Computed values

1. amorphous InGaZnO4 quenched at 3 K/ps, O atom (bonded to 2 In and 1 Ga; 3.22 Å from the defect) at an O vacancy (charge +2; the missing O was bonded to 2 In and 1 Ga; nearest metals In at 2.5 Å, In at 2.6 Å, Ga at 2.6 Å, Ga at 3.2 Å and Zn at 3.2 Å): DFT (r2SCAN) (remark: such values missed their lab check; a learned potential made the glass) NQCC C_Q for ¹⁷O 4.89 MHz, quadrupolar asymmetry 0.59